ordered Rh2Sb0.5As0.5 in R-3m, rhombohedral by DFT (PBE) (remark: doubtful: it includes the strain energy of another functional's geometry) => heat of formation -0.35 eV per atom
NbMoN2 in Pmm2 by PW91 (remark: doubtful: it includes the strain energy of another functional's geometry) => heat of formation -1.00 eV per atom
BiSbSe3 in R3m, rhombohedral, ultrathin sheet, 1 monolayer by optB86b-vdW (remark: doubtful: it includes the strain energy of another functional's geometry) => heat of formation -0.26 eV per atom
BiSi2NbO8 in I-4m2, tetragonal by MACE-MPA-0 (machine-learned potential) => heat of formation -2.44 eV per atom
TiSn3S4Te4 in C2/m by TPSS (remark: doubtful: it includes the strain energy of another functional's geometry) => heat of formation -0.44 eV per atom
ordered Sc0.8In0.2N in R-3m, rhombohedral by BLYP => heat of formation -1.68 eV per atom
LiAlTe2 in I-42d by MS2 (remark: doubtful: it includes the strain energy of another functional's geometry) => heat of formation -0.78 eV per atom
In3AlGa2N6 in Cm by PET-OMAD-S (machine-learned potential) => heat of formation -0.37 eV per atom